Calculated properties

At the r2SCAN level, ordered Hf0.5Ti0.5Fe5 in C2/m, monoclinic (remark: doubtful) shows a mean interatomic distance between titanium and its 8 nearest neighbouring atoms of 2.551 Å and a mean interatomic distance between hafnium and its 8 nearest neighbouring atoms of 2.611 Å.
According to r2SCAN, CrMo3Ti2V6 in Immm, orthorhombic has a mean interatomic distance between titanium and its 8 nearest neighbouring atoms of 2.685 Å.
At the PBEsol level, ReTi2V9 in Cmmm, orthorhombic shows a mean interatomic distance between titanium and its 8 nearest neighbouring atoms of 2.660 Å.
According to r2SCAN+rVV10, MoTe6Ti2 in C2/m, monoclinic has a mean interatomic distance between titanium and its 8 nearest neighbouring atoms of 2.952 Å.
According to r2SCAN, Co6Sn3Ti2Zr in Immm, orthorhombic has a mean interatomic distance between titanium and its 8 nearest neighbouring atoms of 2.632 Å.
According to r2SCAN, Pd6Sc4TiV in C2/m, monoclinic (remark: doubtful) has a mean interatomic distance between titanium and its 8 nearest neighbouring atoms of 2.740 Å and a mean interatomic distance between vanadium and its 8 nearest neighbouring atoms of 2.848 Å.